Relaxed structures from a DFT study of Ge on Sb's site in Al2SbAs (P-4m2)

They can include metastable forms and reference structures, such as a clean host or a free molecule. Learned potentials proposed many of the starting structures, and made any amorphous part.

A periodic cell (Al24As12GeSb11, charge -1), relaxed in r2SCAN+rVV10:
48
Lattice="-4.1789 -8.3578 -5.9181 4.1789 -8.3578 5.9181 -8.3578 4.1789 5.9181" pbc="T T T"
Ge -4.176 -8.357 -5.913
As -2.113 -10.443 -2.994
As -6.242 -6.272 -2.994
As -2.113 -6.274 -2.994
Al -2.078 -12.522 -1.618
Al -6.272 -8.356 -1.625
Al -2.086 -8.359 -1.626
Al -6.271 -4.195 -1.615
Al -2.077 -4.191 -1.621
Sb -4.171 -12.541 0.001
Sb -0.001 -12.548 0.014
Sb -8.354 -8.357 -0.001
Sb -4.178 -8.364 -0.007
Sb -0.002 -8.357 0.002
Sb -8.373 -4.18 -0.026
Sb -4.174 -4.173 -0.009
Sb -0.003 -4.167 0.015
Al -0.001 -14.763 1.467
Al -0.001 -1.952 1.468
Al -4.193 -10.452 1.605
Al 0.021 -10.45 1.605
Al -8.363 -6.254 1.59
Al -4.174 -6.267 1.587
Al 0.022 -6.264 1.606
Al -8.362 -2.106 1.592
Al -4.172 -2.078 1.593
As -2.061 -2.086 2.927
As -6.27 -10.471 2.99
As -2.085 -10.448 2.956
As 2.098 -10.422 2.991
As -6.263 -6.269 2.956
As -2.083 -6.269 2.96
As 2.101 -6.289 2.992
As -6.265 -2.091 2.956
Al -6.277 -8.362 4.318
Al -2.076 -8.361 4.326
Al -6.263 -4.178 4.321
Al -2.082 -4.163 4.307
Al -6.28 0.005 4.317
Al -6.416 -12.538 4.436
Al 2.238 -8.354 4.438
Sb -4.175 -8.358 5.922
Sb 0.028 -8.35 5.91
Sb -4.168 -4.177 5.928
Al -4.177 -6.272 7.535
Al -0.01 -6.274 7.531
Al -4.176 -2.081 7.533
As -2.093 -6.244 8.907

A periodic cell (Al24As12GeSb11, charge +1), relaxed in r2SCAN+rVV10:
48
Lattice="-4.1789 -8.3578 -5.9181 4.1789 -8.3578 5.9181 -8.3578 4.1789 5.9181" pbc="T T T"
As -6.261 -6.289 -2.97
Al -2.103 -12.537 -1.618
Al -6.279 -8.357 -1.588
Al -2.092 -8.353 -1.59
Al -6.261 -4.194 -1.607
Al -2.106 -4.178 -1.618
Sb -4.181 -8.362 -0.001
Sb -8.365 -4.182 -0.025
Sb -4.177 -4.177 -0.004
Al 0.003 -14.815 1.6
Al -4.181 -10.453 1.604
Al 0.008 -10.483 1.637
Al -8.353 -6.253 1.601
Al -4.18 -6.267 1.598
Al 0.006 -6.235 1.641
Al -8.349 -2.102 1.593
Al -4.183 -2.074 1.596
Al -0.007 -1.899 1.606
As -10.449 -6.247 2.945
As -10.443 -2.107 2.942
As -6.265 -10.463 2.963
As -2.089 -10.46 2.957
As -6.269 -6.268 2.959
As -2.093 -6.265 2.959
As -6.271 -2.083 2.957
As -2.09 -2.072 2.951
Al -6.248 -8.368 4.3
Al -2.077 -8.364 4.316
Al -6.249 -4.173 4.308
Al -2.08 -4.17 4.313
Al -6.26 0.018 4.299
Al -6.343 -12.533 4.378
Al 2.169 -8.366 4.388
Sb -8.353 -8.445 5.89
Sb -4.171 -8.361 5.914
Sb 0.017 -8.351 5.898
Sb -8.347 -4.18 5.907
Sb -4.17 -4.173 5.915
Sb 0.005 -4.182 5.912
Sb -4.189 0.006 5.924
Sb -8.36 0.088 5.898
Al -4.168 -6.267 7.522
Al -0.003 -6.278 7.523
Al -4.171 -2.087 7.532
As -6.257 -6.263 8.875
As -2.089 -6.246 8.882
As -6.26 -2.102 8.882
Ge -4.172 -4.178 11.711

A periodic cell (Al24As12GeSb11, atomic moments summing to 0.5 μB), relaxed in r2SCAN+rVV10:
48
Lattice="-4.1789 -8.3578 -5.9181 4.1789 -8.3578 5.9181 -8.3578 4.1789 5.9181" pbc="T T T"
As -6.255 -6.282 -2.98
Al -2.097 -12.53 -1.617
Al -6.278 -8.356 -1.602
Al -2.089 -8.356 -1.606
Al -6.265 -4.194 -1.61
Al -2.096 -4.185 -1.621
Sb -4.175 -12.538 0
Sb -8.36 -8.358 0.007
Sb -4.179 -8.362 -0.003
Sb -8.367 -4.182 -0.023
Sb -4.175 -4.176 -0.005
Al 0 -14.795 1.549
Al -4.187 -10.451 1.601
Al 0.011 -10.469 1.627
Al -8.354 -6.255 1.591
Al -4.176 -6.268 1.589
Al 0.013 -6.245 1.628
Al -8.352 -2.104 1.587
Al -4.177 -2.076 1.59
Al -0.003 -1.922 1.551
As -10.455 -6.254 2.935
As -10.453 -2.104 2.934
As -2.078 -2.076 2.94
As -6.267 -10.465 2.974
As -2.09 -10.453 2.958
As 2.098 -10.434 2.973
As -6.265 -6.269 2.957
As -2.088 -6.266 2.96
As 2.099 -6.284 2.977
As -6.267 -2.089 2.956
Al -6.26 -8.365 4.308
Al -2.081 -8.36 4.323
Al -6.253 -4.177 4.315
Al -2.082 -4.165 4.311
Al -6.264 0.01 4.306
Al -6.369 -12.535 4.398
Al 2.192 -8.361 4.408
Sb -8.358 -8.412 5.909
Sb -4.175 -8.357 5.922
Sb 0.019 -8.351 5.906
Sb -8.352 -4.179 5.915
Sb -4.168 -4.175 5.924
Sb -8.359 0.055 5.911
Al -4.172 -6.268 7.525
Al -0.007 -6.275 7.521
Al -4.174 -2.086 7.53
As -2.089 -6.246 8.892
Ge -4.174 -4.177 11.763

A periodic cell (Al48As24GeSb23, charge -1), relaxed in r2SCAN+rVV10:
96
Lattice="0 8.3578 11.8363 8.3578 -12.5367 0 8.3578 12.5367 0" pbc="T T T"
Sb 8.354 -8.386 0.017
Sb 4.168 -4.173 0.002
Sb 8.353 -4.185 -0.001
Sb 12.539 -4.173 0.002
Sb 8.355 0.003 0
Ge 16.712 0.002 0.004
Sb 4.168 4.177 0.001
Sb 8.354 4.188 0.005
Sb 12.54 4.177 0.001
Sb 8.354 8.39 0.014
Al 8.359 -10.598 1.476
Al 8.359 10.599 1.473
Al 8.359 -6.285 1.588
Al 4.171 -2.074 1.595
Al 8.359 -2.09 1.593
Al 12.547 -2.075 1.596
Al 4.17 2.077 1.593
Al 8.359 2.092 1.598
Al 12.549 2.076 1.593
Al 4.178 6.269 1.591
Al 8.359 6.29 1.589
Al 12.539 6.269 1.591
As 2.067 2.081 2.932
As 14.649 2.08 2.933
As 6.293 10.456 2.93
As 10.423 10.456 2.931
As 6.27 -6.269 2.962
As 10.445 -6.269 2.962
As 6.267 -2.09 2.959
As 10.448 -2.09 2.959
As 6.264 2.09 2.961
As 10.451 2.09 2.96
As 6.268 6.273 2.961
As 10.447 6.273 2.961
Al 6.27 -4.179 4.329
Al 10.441 -4.179 4.329
Al 2.091 -0.002 4.301
Al 6.265 -0.002 4.327
Al 10.445 -0.002 4.327
Al 14.619 -0.002 4.303
Al 2.079 4.159 4.305
Al 6.261 4.181 4.324
Al 10.45 4.181 4.323
Al 14.631 4.158 4.305
Al 6.269 8.379 4.306
Al 10.442 8.38 4.306
Sb 8.354 -8.351 5.917
Sb 8.354 -4.176 5.932
Sb 4.171 -0.006 5.922
Sb 8.354 -0.004 5.926
Sb 12.536 -0.007 5.923
Sb 4.164 4.182 5.918
Sb 8.355 4.185 5.918
Sb 12.543 4.183 5.918
Sb 4.18 8.361 5.917
Sb 8.355 8.364 5.914
Sb 12.528 8.361 5.918
Sb 8.354 12.537 5.906
Al 8.359 -6.27 7.532
Al 8.359 -2.087 7.537
Al 4.177 2.088 7.509
Al 8.358 2.092 7.511
Al 12.539 2.089 7.509
Al 4.157 6.274 7.523
Al 8.359 6.275 7.513
Al 12.561 6.274 7.524
Al 4.16 10.441 7.529
Al 12.559 10.442 7.529
Al 8.359 10.454 7.509
Al 8.358 14.624 7.503
As 6.276 -2.112 8.908
As 10.438 -2.113 8.909
As 6.265 2.089 8.878
As 10.448 2.089 8.878
As 2.081 6.293 8.906
As 6.263 6.271 8.876
As 10.452 6.27 8.876
As 14.635 6.292 8.906
As 6.266 10.447 8.878
As 10.449 10.448 8.878
As 6.269 14.626 8.878
As 10.444 14.626 8.879
Al 6.281 -0.008 10.239
Al 10.429 -0.009 10.239
Al 2.073 4.187 10.238
Al 6.26 4.179 10.241
Al 10.45 4.179 10.242
Al 14.637 4.186 10.238
Al 6.251 8.358 10.249
Al 10.461 8.359 10.248
Al 6.263 12.536 10.244
Al 10.449 12.537 10.244
Al 1.933 8.357 10.36
Al 14.779 8.357 10.36
Sb 4.146 8.36 11.822
Sb 12.563 8.358 11.821

A periodic cell (Al48As24GeSb23, atomic moments summing to 0.5 μB), relaxed in r2SCAN+rVV10:
96
Lattice="0 8.3578 11.8363 8.3578 -12.5367 0 8.3578 12.5367 0" pbc="T T T"
Sb 8.355 -8.423 0.005
Sb 4.173 -4.171 0
Sb 12.536 -4.173 0
Sb 8.354 8.428 0.001
Al 8.362 -10.619 1.521
Al 8.359 10.617 1.521
Al 8.36 -6.307 1.597
Al 4.175 -2.074 1.591
Al 8.36 -2.095 1.598
Al 12.544 -2.075 1.592
Al 4.174 2.077 1.59
Al 8.36 2.097 1.6
Al 12.546 2.075 1.589
Al 4.179 6.269 1.588
Al 8.359 6.308 1.595
Al 12.54 6.268 1.585
As 2.072 2.074 2.936
As 14.646 2.07 2.934
As 6.288 10.465 2.934
As 10.428 10.467 2.934
As 6.269 -6.278 2.955
As 10.446 -6.277 2.956
As 6.266 -2.091 2.955
As 10.449 -2.093 2.955
As 6.265 2.093 2.956
As 10.451 2.09 2.955
As 6.268 6.279 2.953
As 10.447 6.278 2.953
Al 6.268 -4.183 4.32
Al 10.443 -4.183 4.322
Al 2.096 0 4.321
Al 6.269 -0.002 4.321
Al 10.443 -0.002 4.322
Al 14.616 -0.001 4.32
Al 2.082 4.16 4.31
Al 6.265 4.183 4.319
Al 10.448 4.182 4.317
Al 14.631 4.158 4.306
Al 6.272 8.377 4.306
Al 10.44 8.377 4.305
Sb 8.354 -8.355 5.914
Sb 8.353 -4.179 5.918
Sb 4.181 -0.003 5.923
Sb 8.355 -0.003 5.92
Sb 12.529 -0.006 5.923
Sb 4.171 4.18 5.912
Sb 8.355 4.185 5.912
Sb 12.54 4.18 5.911
Sb 4.182 8.361 5.908
Sb 8.355 8.366 5.91
Sb 12.526 8.362 5.908
Sb 8.354 12.539 5.913
Al 8.36 -6.267 7.53
Al 8.359 -2.092 7.532
Al 4.183 2.09 7.514
Al 8.359 2.09 7.515
Al 12.537 2.09 7.513
Al 4.165 6.275 7.517
Al 8.359 6.272 7.515
Al 12.553 6.273 7.516
Al 4.164 10.439 7.526
Al 12.556 10.438 7.525
Al 8.36 10.452 7.517
Al 8.36 14.628 7.514
As 6.275 -2.115 8.896
As 10.44 -2.115 8.896
As 6.27 2.087 8.88
As 10.446 2.086 8.879
As 2.085 6.293 8.893
As 6.264 6.269 8.873
As 10.45 6.268 8.871
As 14.629 6.29 8.889
As 6.266 10.449 8.875
As 10.45 10.448 8.875
As 6.268 14.631 8.877
As 10.447 14.632 8.88
Al 6.274 -0.018 10.235
Al 10.439 -0.017 10.234
Al 2.084 4.195 10.235
Al 6.262 4.177 10.239
Al 10.451 4.177 10.239
Al 14.628 4.194 10.234
Al 6.254 8.359 10.242
Al 10.46 8.356 10.241
Al 6.261 12.539 10.239
Al 10.453 12.538 10.239
Al 1.957 8.357 10.342
Al 14.756 8.352 10.34
Ge 8.354 -4.179 11.798
Sb 8.355 4.159 11.831
Sb 4.153 8.36 11.818
Sb 8.356 8.36 11.828
Sb 12.557 8.357 11.818
Sb 4.171 12.534 11.834
Sb 12.539 12.532 11.834
Sb 8.355 12.561 11.831

A periodic cell (Al24As12GeSb11, charge +1), relaxed in HSE06:
48
Lattice="-4.1789 -8.3578 -5.9181 4.1789 -8.3578 5.9181 -8.3578 4.1789 5.9181" pbc="T T T"
Al -4.182 -6.472 -4.246
As -6.28 -6.293 -2.948
Al -2.119 -12.547 -1.614
Al -6.289 -8.355 -1.556
Al -2.095 -8.353 -1.569
Al -6.263 -4.188 -1.59
Al -2.125 -4.17 -1.616
Sb -4.17 -12.537 -0.001
Sb -4.179 -8.359 0.009
Sb -8.362 -4.183 -0.01
Sb -4.177 -4.178 0.005
Al -4.176 -10.453 1.582
Al -0.001 -10.492 1.643
Al -8.347 -6.253 1.585
Al -4.181 -6.267 1.584
Al -0.003 -6.222 1.646
Al -8.341 -2.099 1.571
Al -4.185 -2.075 1.577
Al -0.009 -1.888 1.676
As -6.261 -10.461 2.948
As -2.093 -10.46 2.961
As -6.268 -6.27 2.962
As -2.096 -6.258 2.962
As -10.432 -6.242 2.965
As -10.425 -2.113 2.96
As -6.268 -2.085 2.958
As -2.107 -2.063 2.972
Al -6.296 -12.538 4.345
Al -6.231 -8.377 4.293
Al -2.077 -8.36 4.324
Al -6.237 -4.175 4.308
Al -2.081 -4.171 4.331
Al -6.241 0.021 4.291
Al 2.124 -8.366 4.359
Sb -8.351 -8.49 5.871
Sb -4.172 -8.361 5.917
Sb 0.012 -8.355 5.906
Sb -8.339 -4.179 5.903
Sb -4.173 -4.172 5.924
Sb -4.2 0.006 5.941
Sb -8.359 0.134 5.876
Al -4.165 -6.271 7.494
Al 0 -6.275 7.493
Al -4.172 -2.087 7.508
As -6.257 -6.272 8.863
As -2.082 -6.255 8.863
As -6.263 -2.094 8.87
Ge -4.172 -4.176 11.644

A periodic cell (Al24As12GeSb11, net moment 1 μB), relaxed in HSE06:
48
Lattice="-4.1789 -8.3578 -5.9181 4.1789 -8.3578 5.9181 -8.3578 4.1789 5.9181" pbc="T T T"
As -6.263 -6.287 -2.972
Al -2.104 -12.532 -1.613
Al -6.279 -8.357 -1.588
Al -2.091 -8.357 -1.591
Al -6.266 -4.192 -1.606
Al -2.105 -4.184 -1.617
Sb -4.175 -12.536 0.002
Sb -8.362 -8.355 0.009
Sb -4.181 -8.362 0.004
Sb -8.363 -4.183 -0.021
Sb -4.181 -4.177 -0.001
Al -0.002 -14.793 1.567
Al -4.187 -10.453 1.596
Al 0.01 -10.471 1.622
Al -8.352 -6.254 1.583
Al -4.179 -6.267 1.585
Al 0.01 -6.242 1.624
Al -8.349 -2.104 1.577
Al -4.181 -2.078 1.585
Al -0.004 -1.924 1.569
As -10.447 -6.25 2.943
As -10.444 -2.109 2.942
As -2.087 -2.072 2.948
As -6.269 -10.462 2.971
As -2.09 -10.453 2.958
As -6.267 -6.268 2.96
As -2.091 -6.263 2.96
As -6.268 -2.089 2.959
Al -6.251 -8.366 4.309
Al -2.075 -8.359 4.325
Al -6.249 -4.177 4.318
Al -2.079 -4.166 4.317
Al -6.257 0.011 4.308
Al -6.352 -12.537 4.39
Al 2.176 -8.36 4.401
Sb -8.356 -8.422 5.901
Sb -4.168 -8.359 5.919
Sb 0.015 -8.351 5.914
Sb -8.347 -4.178 5.914
Sb -4.167 -4.173 5.921
Sb -8.359 0.065 5.903
Al -4.171 -6.269 7.509
Al -0.009 -6.271 7.513
Al -4.173 -2.084 7.516
As -6.255 -6.26 8.887
As -2.092 -6.252 8.887
As -6.257 -2.1 8.89
Ge -4.173 -4.177 11.746

A periodic cell (Al24As12GeSb11, charge -1), relaxed in HSE06:
48
Lattice="-4.1789 -8.3578 -5.9181 4.1789 -8.3578 5.9181 -8.3578 4.1789 5.9181" pbc="T T T"
As -6.248 -6.274 -2.99
Al -2.078 -12.522 -1.611
Al -6.271 -8.357 -1.619
Al -2.086 -8.36 -1.619
Al -6.272 -4.195 -1.611
Al -2.079 -4.193 -1.616
Sb -4.171 -12.538 0.001
Sb 0.002 -12.55 0.012
Sb -8.352 -8.359 -0.002
Sb -4.179 -8.364 -0.007
Sb -0.001 -8.357 0.003
Ge -12.533 -4.179 0.002
Sb -8.373 -4.181 -0.024
Sb -4.176 -4.177 -0.01
Sb -0.003 -4.163 0.012
Al -0.002 -14.764 1.468
Al -0.001 -1.951 1.47
Al -4.193 -10.451 1.6
Al 0.019 -10.452 1.601
Al -8.361 -6.256 1.585
Al -4.175 -6.268 1.582
Al 0.02 -6.261 1.6
Al -8.361 -2.106 1.586
Al -4.173 -2.08 1.587
As -10.465 -6.263 2.927
As -10.467 -2.099 2.927
As -2.067 -2.086 2.93
As -6.272 -10.466 2.987
As -2.087 -10.447 2.957
As 2.099 -10.428 2.988
As -6.263 -6.268 2.958
As -2.084 -6.269 2.958
As 2.1 -6.285 2.989
As -6.265 -2.091 2.958
Al -6.274 -8.361 4.323
Al -2.075 -8.359 4.331
Al -6.261 -4.178 4.327
Al -2.08 -4.163 4.311
Al -6.278 0.004 4.324
Al -6.411 -12.538 4.435
Al 2.236 -8.355 4.438
Sb -4.173 -8.356 5.923
Sb 0.027 -8.349 5.913
Sb -4.166 -4.175 5.924
Al -4.177 -6.27 7.527
Al -0.012 -6.271 7.526
Al -4.178 -2.081 7.527
As -2.095 -6.25 8.906

A periodic cell (Al24As12GeSb11, charge +1), relaxed in DD-RSH-CAM:
48
Lattice="-4.1789 -8.3578 -5.9181 4.1789 -8.3578 5.9181 -8.3578 4.1789 5.9181" pbc="T T T"
Al -4.181 -6.468 -4.246
As -6.281 -6.292 -2.948
Al -2.119 -12.547 -1.614
Al -6.288 -8.355 -1.558
Al -2.096 -8.352 -1.571
Al -6.262 -4.188 -1.591
Al -2.124 -4.171 -1.616
Sb -4.171 -12.537 0
Sb -8.378 -8.352 0.022
Sb -4.179 -8.358 0.009
Sb -8.361 -4.183 -0.01
Sb -4.177 -4.178 0.005
Al -4.176 -10.452 1.583
Al -0.001 -10.492 1.643
Al -8.347 -6.253 1.586
Al -4.181 -6.267 1.585
Al -0.003 -6.222 1.646
Al -8.341 -2.099 1.572
Al -4.185 -2.075 1.577
Al -0.009 -1.891 1.677
As -6.261 -10.46 2.948
As -2.094 -10.46 2.962
As -6.268 -6.27 2.961
As -2.097 -6.259 2.962
As -10.431 -6.243 2.965
As -10.424 -2.112 2.959
As -6.268 -2.085 2.957
As -2.108 -2.064 2.972
Al -6.294 -12.538 4.343
Al -6.231 -8.376 4.293
Al -2.078 -8.36 4.323
Al -6.236 -4.175 4.307
Al -2.082 -4.171 4.33
Al -6.241 0.02 4.291
Al 2.122 -8.367 4.356
Sb -8.351 -8.488 5.871
Sb -4.172 -8.361 5.918
Sb 0.011 -8.355 5.905
Sb -8.339 -4.18 5.902
Sb -4.173 -4.172 5.925
Sb -8.358 0.132 5.876
Al -4.166 -6.27 7.496
Al 0 -6.275 7.494
Al -4.171 -2.087 7.51
As -6.257 -6.273 8.862
As -2.082 -6.255 8.863
As -6.263 -2.094 8.87
Ge -4.172 -4.176 11.646

A periodic cell (Al24As12GeSb11, net moment 1 μB), relaxed in DD-RSH-CAM:
48
Lattice="-4.1789 -8.3578 -5.9181 4.1789 -8.3578 5.9181 -8.3578 4.1789 5.9181" pbc="T T T"
As -6.263 -6.286 -2.972
Al -2.103 -12.532 -1.614
Al -6.279 -8.357 -1.589
Al -2.091 -8.357 -1.593
Al -6.266 -4.192 -1.607
Al -2.104 -4.184 -1.617
Sb -4.174 -12.537 0.001
Sb -8.363 -8.355 0.009
Sb -4.181 -8.362 0.004
Sb -8.363 -4.183 -0.021
Sb -4.18 -4.177 -0.002
Al -0.001 -14.789 1.568
Al -4.187 -10.453 1.596
Al 0.009 -10.47 1.624
Al -8.352 -6.254 1.584
Al -4.179 -6.267 1.586
Al 0.009 -6.243 1.625
Al -8.349 -2.104 1.578
Al -4.181 -2.078 1.586
Al -0.005 -1.927 1.57
As -10.447 -6.251 2.943
As -10.444 -2.108 2.942
As -2.087 -2.073 2.948
As -6.268 -10.462 2.97
As -2.091 -10.453 2.959
As -6.266 -6.268 2.96
As -2.092 -6.263 2.96
As -6.268 -2.089 2.958
Al -6.252 -8.366 4.308
Al -2.076 -8.359 4.324
Al -6.248 -4.177 4.317
Al -2.08 -4.166 4.317
Al -6.257 0.01 4.307
Al -6.35 -12.537 4.388
Al 2.175 -8.361 4.398
Sb -8.356 -8.418 5.901
Sb -4.169 -8.36 5.919
Sb 0.015 -8.351 5.913
Sb -8.347 -4.178 5.913
Sb -4.167 -4.173 5.921
Sb -8.359 0.062 5.903
Al -4.171 -6.27 7.511
Al -0.009 -6.272 7.514
Al -4.173 -2.084 7.517
As -6.256 -6.26 8.886
As -2.091 -6.252 8.887
As -6.257 -2.1 8.89
Ge -4.173 -4.177 11.749

A periodic cell (Al24As12GeSb11, charge -1), relaxed in DD-RSH-CAM:
48
Lattice="-4.1789 -8.3578 -5.9181 4.1789 -8.3578 5.9181 -8.3578 4.1789 5.9181" pbc="T T T"
As -6.248 -6.273 -2.989
Al -2.078 -12.522 -1.612
Al -6.272 -8.357 -1.62
Al -2.086 -8.36 -1.62
Al -6.271 -4.194 -1.612
Al -2.079 -4.193 -1.617
Sb -4.17 -12.539 0.001
Sb 0.001 -12.549 0.013
Sb -8.352 -8.358 -0.001
Sb -4.179 -8.364 -0.007
Sb -0.001 -8.357 0.002
Ge -12.533 -4.179 0.002
Sb -8.372 -4.181 -0.025
Sb -4.175 -4.176 -0.01
Sb -0.003 -4.165 0.013
Al -0.002 -14.76 1.472
Al -0.001 -1.955 1.474
Al -4.193 -10.451 1.601
Al 0.018 -10.451 1.602
Al -8.36 -6.256 1.586
Al -4.175 -6.268 1.582
Al 0.02 -6.261 1.601
Al -8.36 -2.106 1.587
Al -4.174 -2.08 1.588
As -10.464 -6.264 2.928
As -10.466 -2.098 2.927
As -2.068 -2.086 2.931
As -6.271 -10.465 2.986
As -2.087 -10.447 2.957
As 2.098 -10.428 2.988
As -6.263 -6.268 2.958
As -2.084 -6.269 2.959
As 2.099 -6.285 2.988
As -6.265 -2.091 2.958
Al -6.274 -8.361 4.322
Al -2.076 -8.359 4.33
Al -6.261 -4.178 4.326
Al -2.08 -4.164 4.31
Al -6.278 0.003 4.323
Al -6.407 -12.538 4.431
Al 2.232 -8.355 4.434
Sb -4.174 -8.357 5.923
Sb 0.026 -8.349 5.912
Sb -4.166 -4.175 5.925
Al -4.177 -6.27 7.528
Al -0.012 -6.271 7.526
Al -4.178 -2.081 7.527
As -2.095 -6.251 8.905
